Calculated properties

- B_Si at the (211) twin boundary in C11b WSi2, one segregated atom for every 0.85 nm² of boundary: RPBE (remark: not checked against measurements) E_seg at the most stable segregation site, relative to a substitutional site in bulk WSi2 (negative if bound) -1.06 eV
- S-for-Si substitution at the CSL interface of tetragonal WSi2(110) and WC-type TaN(0001) (Ta-terminated), A = 0.71 nm² per solute, coincidence lattice of 4:9 surface meshes, azimuthal rotation 0.2°, TaN strained by 3.1% and 2.3%: DFT-PBEsol (remark: not checked against measurements; an idealized interface, with no sites tried inside the TaN) E_seg at the most stable segregation site, relative to a substitutional site in bulk WSi2 (negative if bound) -1.22 eV
- silicon on W sites in the tetragonal WSi2(110) / N-terminated TiN(111) coincidence interface, antisite areal density 1/0.71 nm⁻², 4:9 coincidence-site supercell, twisted by 0.2°, with 1.2% and 0.4% strain on TiN: DFT-PBEsol (remark: not checked against measurements; an idealized interface, with no sites tried inside the TiN; the antisite atom relaxes over 1 Å off that site) E_seg at the most stable segregation site, relative to a substitutional site in bulk WSi2 (negative if bound) -4.92 eV
- Sb substituting for Si at the coincidence interface of tetragonal WSi2(110) with Si-terminated 3C-SiC(111), A = 0.71 nm² per solute, coincidence lattice of 4:9 surface meshes, azimuthal rotation 0.2°, SiC strained by -1.7% and -2.5%: DFT-PBEsol (remark: not checked against measurements; an idealized interface, with no sites tried inside the SiC) E_seg at the most stable segregation site, relative to a substitutional site in bulk WSi2 (negative if bound) -1.57 eV